Simulation summary

Crystal  Case  Functional  Mean bond length from Hg to the ligand's ring N [Å]  Mean bond length from Hg to water [Å]  Number of hydrogen bonds donated to the outer waters  Number of hydrogen bonds accepted from the outer waters
[Hg(C₃H₄N₂)₂(H₂O)₃]2+ in water  square pyramidal, singlet, ligand bound by 2 ring N, protonated at ring N ×2; ligand, in any protonation state: imidazole  B3LYP-D4/C-PCM with 12 explicit outer waters  2.075  2.723  7  2